Relaxed structures from a DFT study of C on As's site at the B core of the 90° Shockley partial in BAs (F-43m)

They can include metastable forms and reference structures, such as a clean host or a free molecule. Learned potentials proposed many of the starting structures, and made any amorphous part.

The defect in the dipole's cell (As287B288C, net moment 1 μB), relaxed in r2SCAN:
576
Lattice="16.5858 -16.6472 0.0114 18.557 16.6472 -0.0169 0 0 13.5337" pbc="T T T"
As 13.292 -11.44 0.015
As 19.168 -11.432 0.007
B 15.246 -10.739 0.016
As 9.283 -8.672 0.014
As 15.208 -8.656 0.013
B 17.167 -7.969 0.012
As 17.183 -5.893 0.013
As 22.987 -5.923 0.005
B 24.932 -5.266 0.021
B 13.266 -5.173 0.007
B 19.147 -5.208 0.01
As 24.964 -3.213 0.031
As 13.342 -3.086 0.008
As 19.225 -3.133 0.011
B 21.197 -2.452 0.002
B 3.219 -2.418 0.017
B 15.357 -2.415 0.01
As 15.569 -0.341 0.023
B 17.556 0.35 0.005
B 0.992 0.357 0.026
As 17.788 2.423 0.01
As 30.002 2.378 0.015
As 12.043 2.553 0.018
B 25.824 3.017 0.035
B 19.779 3.118 0.006
B 31.945 3.129 0.008
B 13.986 3.175 0.006
As 25.849 5.137 0.015
As 14.07 5.225 0.01
As 19.887 5.195 0.006
B 27.842 5.85 0.003
B 16.015 5.902 0.006
B 21.871 5.879 0.008
As 10.248 7.973 -0.004
As 16.05 7.963 0.006
As 21.906 7.968 0.005
B 12.188 8.633 0.017
B 17.992 8.661 0.002
B 23.876 8.663 0.007
As 12.181 10.673 0.032
As 17.977 10.733 0
As 23.862 10.765 -0.002
B 14.103 11.371 -0.004
B 19.915 11.438 -0.002
As 19.841 13.515 -0.004
B 15.942 14.179 -0.009
B 26.906 -2.585 0.109
As 2.995 -0.329 0.055
B 6.733 0.406 0.061
B 11.597 0.567 0.29
As 27.214 -0.589 0.411
B 9.94 0.565 0.982
As 29.492 -0.556 1.544
As 9.318 2.541 1.534
B 10.281 -5.117 1.646
As 10.304 -2.995 1.585
B 7.364 5.961 1.646
As 14.424 -14.212 1.704
B 16.358 -13.501 1.703
As 16.248 -11.43 1.704
As 22.044 -11.408 1.686
B 12.262 -10.78 1.706
B 18.186 -10.738 1.701
As 12.24 -8.668 1.698
As 18.145 -8.666 1.701
As 23.932 -8.655 1.682
B 8.291 -7.955 1.705
B 14.217 -7.969 1.706
B 20.089 -7.981 1.695
B 25.874 -8.008 1.699
As 25.873 -5.979 1.707
As 14.233 -5.874 1.706
As 20.1 -5.911 1.698
As 8.29 -5.825 1.691
B 16.217 -5.196 1.706
B 22.047 -5.225 1.698
As 22.112 -3.157 1.699
As 4.245 -3.094 1.711
As 16.295 -3.115 1.709
B 29.702 -2.583 1.696
B 24.064 -2.495 1.715
B 6.201 -2.353 1.721
B 12.386 -2.351 1.682
B 18.286 -2.431 1.702
As 18.479 -0.356 1.693
As 24.237 -0.41 1.682
B 20.481 0.341 1.668
B 33.235 0.349 1.681
B 14.69 0.365 1.725
As 14.89 2.441 1.702
As 20.74 2.411 1.691
As 3.65 2.457 1.696
B 28.878 2.986 1.704
B 16.855 3.125 1.701
B 22.778 3.077 1.692
B 5.527 3.189 1.654
B 11.172 3.299 1.69
As 28.831 5.124 1.694
As 16.961 5.197 1.699
As 22.857 5.17 1.696
As 11.198 5.304 1.696
B 24.859 5.838 1.715
B 13.137 5.931 1.701
B 18.924 5.892 1.697
As 13.156 7.968 1.707
As 18.964 7.969 1.695
As 24.878 7.962 1.7
B 15.087 8.654 1.698
B 20.923 8.666 1.694
As 15.072 10.71 1.697
As 20.911 10.751 1.692
B 16.994 11.419 1.691
B 22.865 11.464 1.692
As 16.921 13.488 1.684
B 18.832 14.203 1.686
As 18.622 16.295 1.692
B 27.804 -5.323 1.756
As 27.799 -3.295 1.799
As 12.724 -0.28 1.765
B 3.966 0.38 1.76
As 26.74 2.315 1.776
As 6.033 -0.256 1.854
B 26.193 0.283 1.938
As 9.841 -0.23 3.024
B 9.4 -2.296 3.287
As 32.282 -0.381 3.341
B 23.302 0.303 3.345
B 30.239 0.311 3.315
B 8.347 3.271 3.254
As 8.327 5.295 3.321
As 17.345 -14.202 3.402
B 19.256 -13.492 3.405
As 13.29 -11.447 3.396
As 19.159 -11.429 3.398
B 15.247 -10.745 3.397
B 21.081 -10.733 3.393
As 9.28 -8.674 3.396
As 15.21 -8.663 3.395
As 21.043 -8.677 3.392
B 17.17 -7.975 3.395
B 22.972 -7.989 3.381
B 11.252 -7.949 3.384
As 17.185 -5.898 3.394
As 22.973 -5.948 3.389
As 11.258 -5.829 3.366
B 24.914 -5.322 3.393
B 13.255 -5.158 3.397
B 19.148 -5.215 3.393
B 7.308 -5.102 3.394
As 24.928 -3.302 3.399
As 30.642 -3.209 3.407
As 13.31 -3.062 3.406
As 19.225 -3.139 3.391
As 7.295 -2.964 3.387
B 3.199 -2.427 3.396
B 15.341 -2.408 3.405
B 21.187 -2.45 3.387
As 21.349 -0.372 3.372
As 2.974 -0.335 3.409
As 15.55 -0.334 3.441
B 0.998 0.359 3.387
B 11.785 0.397 3.44
B 17.561 0.351 3.41
As 17.789 2.424 3.395
As 23.714 2.364 3.414
As 29.976 2.387 3.376
As 12.023 2.482 3.378
As 6.467 2.554 3.393
B 13.971 3.14 3.394
B 19.784 3.116 3.387
B 31.942 3.12 3.376
As 25.844 5.132 3.432
As 14.06 5.206 3.392
As 19.891 5.196 3.387
B 27.841 5.843 3.394
B 16.009 5.889 3.39
B 21.877 5.881 3.386
B 10.247 5.963 3.381
As 10.249 7.989 3.391
As 16.045 7.954 3.388
As 21.913 7.975 3.384
B 12.192 8.634 3.403
B 17.988 8.656 3.387
B 23.89 8.679 3.388
As 12.188 10.667 3.422
As 17.972 10.728 3.383
As 23.886 10.792 3.381
B 14.102 11.382 3.396
B 19.909 11.431 3.382
As 19.83 13.507 3.377
B 15.94 14.182 3.375
B 26.826 -2.597 3.507
B 25.814 3.01 3.476
B 6.917 0.561 3.677
As 26.514 -0.593 3.811
B 8.561 0.555 4.394
As 24.224 -0.567 4.93
As 9.182 2.519 4.936
As 10.292 -3.001 5.037
B 33.225 0.348 5.046
B 7.372 5.945 5.039
As 14.41 -14.215 5.092
B 16.351 -13.507 5.102
As 16.243 -11.434 5.094
As 22.041 -11.401 5.102
B 12.286 -10.747 5.087
B 18.182 -10.742 5.095
As 12.255 -8.65 5.078
As 18.14 -8.672 5.091
As 23.936 -8.66 5.071
B 8.289 -7.96 5.089
B 14.225 -7.96 5.085
B 20.084 -7.99 5.091
B 25.872 -7.994 5.092
As 25.873 -5.962 5.099
As 14.24 -5.872 5.083
As 20.091 -5.925 5.088
As 8.289 -5.834 5.084
B 27.808 -5.309 5.125
B 16.222 -5.196 5.085
B 22.032 -5.248 5.08
B 10.275 -5.121 5.063
As 22.081 -3.197 5.079
As 4.224 -3.113 5.082
As 16.305 -3.118 5.087
B 24.022 -2.581 5.075
B 29.661 -2.508 5.086
B 6.159 -2.359 5.078
B 18.293 -2.429 5.083
B 12.338 -2.347 5.119
As 18.49 -0.354 5.092
As 29.481 -0.412 5.054
B 20.471 0.346 5.072
B 3.844 0.376 5.115
B 14.571 0.371 5.146
As 14.871 2.439 5.099
As 20.727 2.418 5.083
As 3.646 2.463 5.095
B 16.849 3.12 5.087
B 22.747 3.098 5.084
B 28.959 3.089 5.094
B 5.53 3.206 5.126
B 11.119 3.172 5.064
As 11.17 5.232 5.069
As 16.957 5.195 5.084
As 22.847 5.183 5.083
As 28.882 5.178 5.081
B 13.115 5.896 5.085
B 18.923 5.887 5.08
B 24.845 5.861 5.099
As 13.144 7.946 5.091
As 18.962 7.964 5.078
As 24.872 7.971 5.084
B 15.082 8.636 5.08
B 20.921 8.659 5.077
As 15.073 10.691 5.078
As 20.906 10.743 5.073
B 16.992 11.417 5.074
B 22.857 11.45 5.072
As 16.925 13.491 5.069
B 18.839 14.204 5.07
As 18.635 16.296 5.058
As 27.798 -3.277 5.16
As 5.796 -0.277 5.164
As 12.491 -0.259 5.241
As 26.989 2.35 5.163
B 27.53 0.306 5.325
As 8.662 -0.264 6.402
B 9.141 -2.324 6.661
As 21.427 -0.38 6.73
As 32.358 -0.376 6.746
B 23.481 0.305 6.701
B 30.415 0.305 6.715
As 23.752 2.374 6.745
B 8.34 3.239 6.667
As 8.315 5.273 6.729
As 17.363 -14.203 6.804
B 19.294 -13.497 6.821
As 13.292 -11.44 6.782
As 19.168 -11.432 6.792
B 15.246 -10.738 6.785
B 21.092 -10.743 6.807
As 9.283 -8.672 6.781
As 15.208 -8.656 6.78
As 21.051 -8.676 6.79
B 11.257 -7.958 6.767
B 17.167 -7.969 6.781
B 22.98 -7.973 6.767
As 17.182 -5.892 6.78
As 22.987 -5.924 6.774
As 11.272 -5.847 6.75
B 24.932 -5.266 6.789
B 7.257 -5.155 6.776
B 13.266 -5.173 6.774
B 19.146 -5.207 6.777
As 24.965 -3.214 6.798
As 30.642 -3.227 6.762
As 7.187 -3.056 6.772
As 13.341 -3.085 6.777
As 19.225 -3.133 6.777
B 21.197 -2.452 6.769
B 3.217 -2.42 6.789
B 15.355 -2.415 6.777
As 2.99 -0.329 6.83
As 15.566 -0.341 6.793
B 17.554 0.35 6.773
B 0.991 0.356 6.797
B 6.733 0.396 6.833
As 17.787 2.423 6.778
As 30.002 2.378 6.781
As 12.031 2.551 6.808
B 25.825 3.017 6.801
B 19.778 3.118 6.774
B 31.945 3.129 6.775
B 13.977 3.175 6.785
As 25.849 5.137 6.781
As 14.067 5.223 6.781
As 19.887 5.195 6.774
B 27.842 5.85 6.77
B 10.242 5.936 6.758
B 16.013 5.9 6.775
B 21.871 5.878 6.775
As 10.247 7.969 6.765
As 16.049 7.961 6.775
As 21.905 7.966 6.772
B 12.186 8.631 6.784
B 17.991 8.66 6.77
B 23.875 8.661 6.776
As 12.181 10.671 6.8
As 17.976 10.732 6.767
As 23.86 10.762 6.768
B 14.102 11.37 6.763
B 19.914 11.437 6.766
As 19.84 13.514 6.766
B 15.941 14.179 6.758
B 26.906 -2.585 6.876
As 6.49 2.483 6.852
B 11.589 0.566 7.062
As 27.214 -0.589 7.178
B 9.933 0.567 7.749
As 29.492 -0.557 8.31
As 9.251 2.523 8.337
B 10.281 -5.115 8.417
As 10.302 -2.992 8.358
As 24.237 -0.41 8.449
B 20.482 0.341 8.435
B 33.233 0.347 8.448
B 7.359 5.96 8.421
As 14.415 -14.213 8.475
B 16.344 -13.502 8.481
As 22.065 -11.459 8.506
As 16.244 -11.429 8.475
B 12.26 -10.78 8.472
B 18.182 -10.735 8.476
As 12.239 -8.667 8.465
As 18.142 -8.663 8.471
As 23.931 -8.658 8.451
B 8.291 -7.956 8.474
B 14.216 -7.968 8.472
B 20.085 -7.969 8.471
B 25.871 -8.012 8.466
As 25.872 -5.982 8.475
As 14.232 -5.874 8.472
As 20.098 -5.904 8.468
As 8.291 -5.828 8.461
B 27.802 -5.325 8.522
B 16.216 -5.196 8.472
B 22.046 -5.223 8.465
As 22.112 -3.155 8.466
As 4.251 -3.082 8.483
As 16.295 -3.115 8.475
B 29.701 -2.584 8.463
B 24.064 -2.495 8.482
B 12.384 -2.35 8.451
B 18.285 -2.43 8.468
B 6.206 -2.316 8.506
As 18.479 -0.355 8.459
As 12.712 -0.28 8.539
B 3.963 0.382 8.529
B 14.683 0.365 8.496
As 26.74 2.315 8.542
As 14.888 2.44 8.473
As 20.741 2.411 8.457
As 3.716 2.457 8.526
B 28.876 2.985 8.469
B 16.854 3.125 8.47
B 22.779 3.077 8.459
B 11.123 3.287 8.477
As 28.831 5.124 8.46
As 16.96 5.197 8.466
As 22.858 5.17 8.463
As 11.185 5.293 8.468
B 24.859 5.838 8.482
B 13.127 5.923 8.47
B 18.924 5.892 8.464
As 13.15 7.962 8.475
As 18.965 7.97 8.463
As 24.878 7.961 8.468
B 15.083 8.651 8.466
B 20.925 8.668 8.461
As 15.07 10.707 8.464
As 20.913 10.755 8.459
B 16.991 11.417 8.459
B 22.869 11.472 8.46
As 16.919 13.486 8.452
B 18.829 14.201 8.455
As 18.619 16.292 8.461
As 27.799 -3.296 8.566
As 6.029 -0.195 8.646
B 26.194 0.283 8.705
B 5.686 3.084 8.759
As 9.807 -0.21 9.794
B 22.97 -7.987 10.147
As 11.259 -5.828 10.134
B 9.392 -2.285 10.058
As 21.349 -0.372 10.139
As 32.28 -0.384 10.108
B 23.303 0.304 10.112
B 30.238 0.311 10.082
As 29.97 2.386 10.142
As 12.009 2.483 10.146
B 31.933 3.119 10.143
B 8.034 3.171 10.054
As 8.284 5.245 10.087
B 10.217 5.928 10.148
As 23.889 10.796 10.147
B 19.909 11.432 10.149
As 19.829 13.506 10.144
B 15.937 14.178 10.142
As 17.338 -14.204 10.169
B 19.248 -13.5 10.172
As 13.286 -11.447 10.162
As 19.162 -11.431 10.165
B 15.242 -10.744 10.164
B 21.084 -10.722 10.159
As 9.281 -8.676 10.163
As 15.207 -8.661 10.162
As 21.04 -8.671 10.159
B 17.166 -7.972 10.162
B 11.252 -7.949 10.152
As 17.183 -5.896 10.161
As 22.973 -5.947 10.155
B 24.914 -5.322 10.16
B 13.255 -5.158 10.164
B 19.145 -5.208 10.16
B 7.31 -5.098 10.16
As 24.928 -3.302 10.165
As 30.639 -3.213 10.174
As 13.31 -3.062 10.173
As 19.223 -3.135 10.157
As 7.3 -2.956 10.153
B 3.196 -2.425 10.163
B 15.341 -2.408 10.171
B 21.187 -2.449 10.154
As 2.972 -0.338 10.175
As 15.549 -0.335 10.207
B 0.996 0.358 10.153
B 11.763 0.399 10.213
B 17.561 0.351 10.176
As 17.793 2.424 10.16
As 23.714 2.364 10.181
C 6.482 2.588 10.173
B 25.814 3.01 10.243
B 13.963 3.14 10.161
B 19.787 3.116 10.153
As 25.844 5.131 10.199
As 14.057 5.205 10.159
As 19.892 5.196 10.153
B 27.841 5.842 10.161
B 16.007 5.888 10.157
B 21.878 5.882 10.153
As 10.232 7.967 10.157
As 16.044 7.953 10.155
As 21.915 7.977 10.151
B 12.18 8.621 10.17
B 17.987 8.655 10.154
B 23.891 8.681 10.155
As 12.182 10.659 10.189
As 17.972 10.727 10.15
B 14.097 11.376 10.163
B 26.826 -2.597 10.274
B 6.862 0.915 10.423
As 26.515 -0.593 10.577
B 8.52 0.645 11.133
B 5.687 3.108 11.569
As 24.224 -0.567 11.697
As 9.146 2.56 11.688
As 22.063 -11.45 11.816
As 12.254 -8.651 11.845
As 23.934 -8.658 11.835
B 20.079 -7.979 11.849
As 14.24 -5.872 11.85
As 8.29 -5.834 11.848
B 22.032 -5.247 11.846
B 10.275 -5.119 11.83
As 22.081 -3.196 11.846
As 4.234 -3.094 11.843
As 10.291 -2.995 11.802
B 24.022 -2.581 11.842
B 6.171 -2.315 11.822
As 29.481 -0.413 11.821
B 20.472 0.346 11.839
B 33.224 0.347 11.812
As 3.707 2.462 11.803
B 11.097 3.186 11.816
As 11.168 5.236 11.832
As 16.959 5.196 11.849
As 28.881 5.178 11.849
B 13.114 5.898 11.85
B 18.925 5.889 11.846
B 7.367 5.951 11.794
As 18.965 7.967 11.844
B 15.081 8.636 11.846
B 20.925 8.663 11.843
As 15.072 10.691 11.845
As 20.91 10.75 11.839
B 16.991 11.417 11.841
B 22.864 11.463 11.837
As 16.924 13.49 11.836
B 18.837 14.202 11.836
As 18.634 16.293 11.824
As 14.4 -14.217 11.855
B 16.336 -13.508 11.857
As 16.239 -11.434 11.857
B 12.285 -10.747 11.854
B 18.178 -10.74 11.854
As 18.138 -8.669 11.854
B 8.289 -7.96 11.855
B 14.225 -7.96 11.852
B 25.869 -7.996 11.857
As 25.872 -5.963 11.864
As 20.088 -5.918 11.852
B 27.806 -5.311 11.891
B 16.222 -5.195 11.852
As 27.797 -3.278 11.927
As 16.305 -3.118 11.854
B 29.66 -2.508 11.853
B 18.293 -2.429 11.851
B 12.338 -2.346 11.885
As 18.491 -0.353 11.859
As 5.806 -0.212 11.889
B 3.841 0.379 11.875
B 14.571 0.371 11.911
As 26.988 2.349 11.931
As 14.876 2.439 11.859
As 20.728 2.418 11.85
B 16.853 3.12 11.851
B 22.748 3.099 11.85
B 28.957 3.089 11.862
As 22.847 5.184 11.85
B 24.846 5.861 11.866
As 13.143 7.946 11.856
As 24.873 7.971 11.851
As 12.488 -0.259 12.006
B 27.53 0.306 12.092
As 8.657 -0.239 13.15
B 9.142 -2.31 13.422
B 8.346 3.252 13.437
As 17.36 -14.204 13.539
B 19.291 -13.498 13.524
B 21.093 -10.744 13.518
As 21.051 -8.676 13.531
B 11.258 -7.959 13.534
B 22.979 -7.972 13.528
As 11.272 -5.849 13.515
B 7.259 -5.15 13.535
As 30.643 -3.226 13.529
As 7.189 -3.046 13.521
As 21.427 -0.38 13.497
As 32.359 -0.376 13.513
B 23.481 0.305 13.468
B 30.415 0.305 13.482
As 23.752 2.373 13.512
As 6.492 2.487 13.465
As 8.316 5.283 13.486
B 10.245 5.941 13.523
